Task: estimate the HSE06 ΔSCF on r2SCAN geometries result for a Zn atom (neighbours O at 1.93, 1.97, 2.06 and 2.09 Å; nearest metal Zn at 3.01 Å; 2.94 Å from the defect) at an O vacancy (charge +2; the missing O was bonded to 4 Zn; nearest metals Zn at 1.5 Å, Zn at 1.9 Å, Zn at 2.8 Å, Zn at 2.9 Å and Zn at 3.0 Å) in amorphous oxide of In and Zn in the atomic ratio 1:3 (remark: not checked against measurements; a learned potential made the glass; includes a lasting rearrangement of the glass; without the cell's charged background, about 0.2 eV higher per unit of positive charge).
Answer: core-level Zn 2p binding-energy shift (relative to its element's mean in the defect-free film) 0.18 eV

Q: What does ωB97M-V/SMD//B3LYP-D4 give for Sn-O bond cleavage of the Sn(CH₃)(OH)₂-OSn(OH)₂CH₃ cluster for a tin-oxo resist, by H₂PO₄⁻ anion in aqueous solution (3 additional explicit waters, etchant concentration 1 mol/L, via initial coordination of the entering group to the metal) (remark: this method missed its lab check; no saddle was found, so a constrained structure stands in for it; includes the metal's uptake of water; the metal may hold too few waters; forms with a further bridge, which can be much lower, were left out)?
A: The Gibbs energy of the third transition state relative to the separated reactants (Sn-O forms and Sn-O breaks, 25 °C) is -20.8 kJ/mol.